Calculated properties

B3LYP-D4/C-PCM gives the transition state in the aqueous oxidation of the Si-Ge bond of Si(GeH3)3-GeH3 (a cluster model of SiGe) by H2O2 with HF (3 further explicit waters, etchant at 1 mol/L, its parts already together, one-step oxidation; at this point: Si-O forms, Ge-O forms, Si-Ge breaks, O-O breaks and 4 H transfers) a Si-Ge bond distance (bond to the leaving group) of 2.496 Å, an imag. freq. (abs. value) of 538 cm-1, an internuclear distance of the nascent Si–O bond of 1.838 Å and an angle of the bond being formed to the leaving-group bond of 73 °.

HSE06 predicts that a complex of a fluorine substitutional on oxygen and a boron substitutional on silicon in HfSiO4 (I4_1/amd) (charge -1, spin 1/2, about Cs symmetry, nucleus: Hf with 7 O at 2.09 to 2.32 Å and 1 F at 2.18 Å, 3.39 Å from the atom with the most spin) (remark: this charge is never the stable one; the isotropic part lacks core polarization) has a hafnium-177 hyperfine interaction tensor eigenvalue closest to zero of 27.4 MHz, a ¹⁷⁷Hf principal hyperfine coupling constant (middle by magnitude) of 27.8 MHz and a largest-magnitude principal value of the ¹⁷⁷Hf hyperfine tensor of 31.6 MHz.

transition-state theory on r²SCAN+rVV10 gives one N2 molecule in vitreous MgAl2O4 (at the bottleneck of one simulation cell, centered 1.59 Å from the nearest atom of the unperturbed glass, shortest guest–host contact N···Mg 2.17 Å) (remark: not checked against measurements; a learned potential made the glass; bonds of the glass change; what the saddle joins is unconfirmed; a lower path may be missing; the top is approximate, as no saddle converged; uncertain by an order of magnitude or more; a real film may be far more permeable) a log10 permeability coefficient (mol m⁻¹ s⁻¹ Pa⁻¹) for that cell at 25 °C, dilute gas of -80.2, a log10 permeability coefficient (mol m⁻¹ s⁻¹ Pa⁻¹) for that cell at 200 °C, dilute gas of -56.2 and a log10 permeability coefficient (mol m⁻¹ s⁻¹ Pa⁻¹) for that cell at 400 °C, dilute gas of -43.9.

rev-vdW-DF2 predicts that the band of the Ge-H stretch of GeH bonded to three Ge (one mode per cell) beside the reacting site before the step GeH4(g) → GeH3* + H* (at two bonded surface atoms (bare Ge and bare Ge)) on otherwise H-covered Ge(110) (1.4 nm² cell) has an average length of the stretching bonds of 1.566 Å.

r2SCAN gives an O atom (bonded to 4 In; 3.48 Å from the defect) at interstitial H (charge -1; as a hydroxyl; nearest metals In at 2.6 Å, In at 2.6 Å, In at 2.7 Å, In at 2.8 Å and In at 3.1 Å) in amorphous phase of In-Ga-Zn-O with 10:1:1 cation stoichiometry (remark: such values missed their lab check; a learned potential made the glass; it may ionize in a larger cell; metals trap two of the electrons, and in HSE06 such forms are almost never as stable as charge +1) a ¹⁷O quadrupolar coupling constant C_Q of 1.67 MHz and an asymmetry parameter η of the electric field gradient tensor of 0.46.

HSE06 predicts that an O vacancy near the interface of amorphous La2O3 on amorphous HfO2 (5.8 Å into the amorphous La2O3 from interface 2, at a site bonded to 4 La) (remark: one site in one model; the glass itself may hold the carrier; a lower electronic state wasn't relaxed; includes a wider rearrangement of the stack; not converged with the cell's size; this method missed its lab check; includes rebonding) has an ε_vert(+1→0) − E_VBM(a-La2O3) of 4.80 eV, a relaxation energy after the vertical transition from charge +1 to 0 of 1.08 eV, an ε_vert(0→+1) − E_VBM(a-La2O3) of 3.13 eV, a relaxation energy after the vertical transition from charge 0 to +1 of 0.59 eV and a mass-weighted structural difference between the equilibrium geometries in charge states +1 and 0 of 21.2 amu^½ Å.

ωB97M-V/C-PCM//B3LYP-D4 with no outer waters and a literature proton hydration energy gives the aqueous equilibrium [As(C2H4NO2)(OH)5]⁻ ⇌ [AsO3(C2H4NO2)]²⁻ + 2 H2O + H⁺ (ligand, in any protonation state: glycinate) (remark: the same calculation in ωB97M-V/SMD missed its lab check) an acidity constant pK_a at 25 °C of 14.1.

ωB97X-D3(BJ) gives gaseous VH(vinyl)3⁻ (triplet, rearranged, anion of: hydridotrivinylvanadium) a distance between the closest pair of vanadium and hydrogen atoms of 1.727 Å and a distance between the closest pair of vanadium and carbon atoms of 2.086 Å.

r2SCAN predicts that a complex of antisite zinc on the gallium sublattice and a nitrogen substitutional on oxygen in ZnGaInO4 (P2/m) (cations ordered, O site, first shell of 2 Ga + 2 Zn with mean distance 1.99 Å, m_tot = 2 μB at q = 0 and 1 μB at q = -1, metastable (not lowest-energy) state at q = -1) (remark: one charge is never the lowest (negative U); the pair isn't bound at some charges; from an extrapolated curve; such barriers missed their lab check, and real ones can be far lower) has an Eb,p (classical, CC diagram, q = -1 before capture) of 0.01 eV.

RPBE predicts that migration of N along a Σ3 [1-10](112) symmetric tilt grain boundary in fcc-Rh (remark: the same calculation in r2SCAN missed its lab check) has a segregation energy, E_seg, with respect to the most stable bulk site in Rh (negative for attraction) of -0.65 eV.

r²SCAN+rVV10 gives a C atom (bonded to H and 2 O, and to O of the surface) of intact adsorbed HCOOH on hydroxylated hexagonal La2O3(0001), with 10.0 OH per nm² (coverage 0.83 per nm²) (remark: one of several forms of this termination; the surface is metastable, as it has a lower form; at best metastable, as a reacted form is lower; a bond of the surface opens) an internuclear distance of the carbon-hydrogen bond of 1.10 Å, a shortest C-O bond distance of 1.29 Å, a largest bond length d(C–O) of 1.45 Å, an adsorbate–substrate bond distance d(C–O) of 1.51 Å and a z coordinate relative to the highest non-hydrogen atom of the slab without adsorbate of 0.9 Å.

r2SCAN gives an O atom (bonded to 1 In and 2 Ga; 3.25 Å from the defect) at an O vacancy holding one H (charge -1; as H on metal; the missing O was bonded to 1 In and 2 Ga; nearest metals Ga at 1.8 Å, In at 2.1 Å, Ga at 2.1 Å, Ga at 3.4 Å and Ga at 3.6 Å) in a-InGaO (In:Ga = 1:5) (remark: not checked against measurements; a learned potential made the glass; metals trap two of the electrons, and in HSE06 such forms are almost never as stable as charge +1; without the cell's charged background, about 0.2 eV higher per unit of positive charge; with the core hole its sign may differ) an initial-state O 1s core-level binding energy shift relative to the O average in the defect-free film of -0.56 eV and a ΔEB(O 1s, initial state) with respect to the same site in the defect-free cell of 0.19 eV.

r2SCAN predicts that diffusion of H along the fcc Cu Σ5 (310)[001] symmetric tilt GB (remark: this method missed its lab check) has a [001] diffusion activation energy, migration plus any defect formation of 0.19 eV, a [1-30] diffusion activation energy, migration plus any defect formation of 0.22 eV, a change in diffusion activation energy from bulk to boundary (direction of lowest activation energy) of -0.17 eV and a Qgb,min − Q_bulk + E_seg of -0.40 eV.

transition-state theory on RPBE with PBEsol's prefactor predicts that a single Fe adatom at a B step (with a triangular microfacet) of Ti(0001) (remark: the same calculation in r2SCAN+rVV10 missed its lab check on barriers; the adatom is metastable, as it's lower once it enters or rearranges the surface; functionals disagree on its spin) has a step-down hop rate per path at 25 °C of 3e-10 s⁻¹, a step-down hop rate per path at 100 °C of 7.6e-06 s⁻¹, a step-down hop rate per path at 250 °C of 0.81 s⁻¹ and a step-down hop rate per path at 400 °C of 490 s⁻¹.

PBEsol on rescaled r²SCAN geometries predicts that a bromine interstitial defect in Al3Ni2 (P-3m1) (other low-energy configuration (not the ground-state site), Br next to 6 Al and 1 Ni, Ni host atoms pushed off lattice sites, d = 0.78 Å to nearest ideal Ni site) (remark: not checked against measurements; the lowest interstitial has a host atom off its site, which may take a high barrier to reach) has an energy relative to r2SCAN's most stable site (Br next to 7 Al, host Ni displaced off the lattice sites), without zero-point energy of 0.03 eV.

HSE06 ΔSCF on HSE06+D3(BJ) geometries predicts that an S atom (bonded to 3 Mo at 2.36 to 2.37 Å; 3.2 Å from the defect's centre; 1.5 Å into the monolayer MoS2 from the other interface) at an S vacancy (charge -1; spin moment 1 μB; 1.6 Å into the monolayer MoS2 from the interface) in a stack of monolayer MoS2 capped with amorphous Al2O3 (remark: atoms' shifts narrowly missed their lab check; one small model of the interface; the mean of any spin-split line) has a S 2p binding energy shift with respect to the same atom without the defect of -0.57 eV.

harmonic transition-state theory on RPBE//rev-vdW-DF2 predicts that the reaction HCOOH* → HCO* + OH* on Pt(111) has a 200 °C forward rate constant, log10(k/s⁻¹) of 0.1, a 300 °C forward rate constant, log10(k/s⁻¹) of 2.1, a 400 °C forward rate constant, log10(k/s⁻¹) of 3.6, a log10 of the reverse reaction rate per site in s⁻¹ at unit coverages and 300 °C of 8.5 and a log10 of the fraction of gas-phase collisions with the surface that lead to reaction at 300 °C of -14.9.

rev-vdW-DF2 gives the splitting of surface-bound CH3CH2I into surface-bound CH2CH2I and one H adatom on Ru(0001) with C6H5C2H5 preadsorbed at an areal density of 1.3 nm⁻² (1.59 nm² cell, PhEt: ethylbenzene) (remark: this method missed its lab check on clean surfaces' barriers; any barrier to entering the layer is left out; a reactant or product has no intact minimum; further bonds break past the saddle) an apparent activation energy relative to the gas-phase reactant of -1.10 eV.

rev-vdW-DF2 gives the band of the bend of GeH bonded to three Si (2 modes per cell) at the reacting site after the step Si-H* + Hf(NEtMe)4 → Si-Hf(NEtMe)3* + HNEtMe on (2×1)-reconstructed Si0.5Ge0.5(100) surface with each dimer atom capped by a single H (supercell cross-section 1.2 nm²) (remark: one random arrangement of the alloy; the product may have lower forms) a harmonic vibrational frequency (intensity-weighted average) of 555 cm-1.

ωB97M-V/SMD//B3LYP-D4 gives aqueous-phase scission of the aluminum–nitrogen bond in Al(OH)F(H2O)-NHAl(OH)2(H2O) (a molecular model for AlN) by the HF2⁻ ion (3 additional explicit H₂O, etchant at 1 mol L⁻¹, path starting with binding of the new group at the metal center) (remark: this method missed its lab check; includes the metal's uptake of water; the metal may hold too few waters; forms with a further bridge, which can be much lower, were left out) a complexation free energy at 25 °C (reactant complex minus separated reactants) of -20.9 kJ/mol, a Gibbs free energy of the first transition state (Al-F bond formation and H transfer) relative to the separated reactants at 25 °C of 14.9 kJ/mol, a free energy of intermediate 1 (bond not yet cleaved, new ligand other than water bound to the metal) at 25 °C with respect to the separated reactants of -50.4 kJ/mol, a ΔG‡(TS2) with respect to the separated reactants for Al–F bond formation at 25 °C of -16.4 kJ/mol, a ΔG(separated reactants → Int2) at 25 °C, with the bond still intact and a new ligand other than water on the metal of -73.6 kJ/mol and a Gibbs free energy of the product complex relative to the separated reactants at 25 °C of -104.3 kJ/mol.

r2SCAN predicts that RuSi (Pm-3m) ([111] tensile test under a steady hydrostatic tensile preload of 2 GPa, otherwise free to deform, stress and strain zeroed after preloading) has a minimum phonon frequency over q-points commensurate with a small supercell at a tensile strain of 5% (excluding acoustic modes at Γ, imaginary given as negative) of 2.80 THz.

r²SCAN+rVV10//rev-vdW-DF2 gives O(ads) on Ir(111) with an existing CO coverage of 3.9 nm⁻² (cell cross-section 1.03 nm^2) (remark: the same calculation in rev-vdW-DF2 missed its lab check on clean surfaces) a formation energy w.r.t. H2O(g) + H2(g) of 0.42 eV and a ΔE_ads relative to the clean surface (positive = weaker adsorption) of -0.01 eV.

transition-state theory on PBEsol predicts that O/V(110) (single adatom) (remark: the same calculation in r2SCAN+rVV10 missed its lab check on barriers) has a per-path rate constant for hopping in the lowest-barrier direction at 25 °C of 2400 s⁻¹, a per-path rate constant for hopping in the lowest-barrier direction at 100 °C of 200000 s⁻¹, a per-path rate constant for hopping in the lowest-barrier direction at 250 °C of 3e+07 s⁻¹ and a per-path rate constant for hopping in the lowest-barrier direction at 400 °C of 4.8e+08 s⁻¹.

TASK gives an O vacancy near the interface of amorphous Al2O3 on monolayer WSe2 (3.8 Å into the amorphous Al2O3 from interface 2, at a site bonded to 3 Al) (remark: one site in one model; shallow levels aren't counted; a lower structure may be missing) a lowest-energy charge state throughout the monolayer WSe2 gap of 2 e.

B2GP-PLYP-D3(BJ)//ωB97X-D3(BJ) predicts that the gas-phase dissociative ionization e⁻ + BPhCl2 → BPhCl + Cl⁺ + 2 e⁻ (remark: not checked against measurements) has a 0 K thermochemical limit for the reaction of 18.06 eV.

HSE06 on r²SCAN geometries gives an O atom (bonded to 1 In and 2 Ga; 2.62 Å from the defect) at interstitial H (charge -1; as H on metal; nearest metals In at 1.8 Å, Ga at 2.0 Å, Zn at 2.0 Å, Ga at 2.8 Å and Ga at 3.1 Å) in amorphous phase of In-Ga-Zn-O with 3:2:1 cation stoichiometry (remark: such values missed their lab check; a learned potential made the glass; usually not the lowest form at this charge; the sign means little, as η is near 1) a ¹⁷O quadrupolar coupling constant C_Q of -4.41 MHz.

r2SCAN predicts that an O atom (bonded to 3 Ga; 3.11 Å from the defect) at an O vacancy holding one H (charge +1; as H on metal; the missing O was bonded to 2 Ga and 2 Zn; nearest metals Ga at 2.2 Å, Zn at 2.4 Å, Ga at 2.4 Å, Zn at 2.6 Å and Ga at 3.5 Å) in a-GaZnO (Ga:Zn = 2:1) (remark: such values missed their lab check; a learned potential made the glass; the sign means little, as η is near 1) has a ¹⁷O quadrupolar coupling constant C_Q of 4.13 MHz and an asymmetry parameter η of the electric field gradient tensor of 0.94.

HISS gives a complex of the gallium vacancy and antisite arsenic on the gallium sublattice in zinc-blende GaAs (F-43m) (total magnetization (μB): 0 for q = -1, 1 for q = -2) (remark: such values missed their lab check) a lattice relaxation energy in charge state -1, starting from the relaxed structure of charge state -2 of 0.19 eV, a S (q = -1, from the q = -2 geometry) of 10, a ħΩ (charge -1, -1/-2 configuration coordinate) of 18 meV, a lattice relaxation energy in charge state -2, starting from the relaxed structure of charge state -1 of 0.18 eV, a S (q = -2, from the q = -1 geometry) of 10 and a ħΩ (charge -2, -1/-2 configuration coordinate) of 17 meV.

r²SCAN ΔSCF predicts that a complex of a hydrogen interstitial defect and a nitrogen substitutional on phosphorus in zinc-blende GaP (charge +1, atom: P with 4 Ga at 2.29 to 2.40 Å, 3.4 Å from the defect) (remark: such values missed their lab check, which had only other elements; one k-point can split like atoms by about 0.3 eV) has a change in phosphorus 2p binding energy from its perfect-crystal value of 0.50 eV, an initial-state term of ΔEB(P 2p) (defective minus perfect crystal) of 0.51 eV and a ΔEB(P 2p) due to final-state effects (vs. the pristine host) of -0.01 eV.

r2SCAN predicts that Hf_Ga defect near the interface between amorphous Al2O3 and the amorphous InGaZnO4 beneath it (0.4 Å into the amorphous InGaZnO4 from interface 2, at a site bonded to 5 O, Fermi level at the VBM of amorphous InGaZnO4, against hcp Hf and α-Ga) (remark: one site in one model; not checked against measurements) has a ΔHf (q = +1) of -6.64 eV.

PBEsol predicts that wurtzite GaN with Zn on 8.33% of the cation sites and Sn on 8.33% of the cation sites (stress-free, one quasi-random Ga40Zn4Sn4N48 cell, lowest unconstrained path found for polarization reversal in 48 formula units) (remark: not checked against measurements) has a polarisation switching barrier of 107.5 meV per formula unit.

r²SCAN ΔSCF on r²SCAN+rVV10 geometries gives a surface Si atom (bonded to 4 Ti and 3 Si, and to Sn of the adsorbate; level with the adsorbate-free surface's top heavy atom) beside intact adsorbed Sn(NMe2)4 on clean C54-TiSi2(001) slab (0.64 nm⁻² coverage) (remark: its lab check passed, but had no case like this; the thin slab distorts; the surface is metastable, as it has a lower form; partly dissociated, with a bond stretched by over 18%; at best metastable, as a reacted form is lower) an EB(Si 2p3/2) (EF = 0, calibrated to one experimental line) of 99.11 eV, a Si 2p3/2 core-level shift with respect to the substrate line of 0.14 eV, a Si 2p3/2 XPS shift due to initial-state effects, measured from the substrate's own peak of 0.33 eV and a Si 2p3/2 final-state shift vs. the substrate line of -0.19 eV.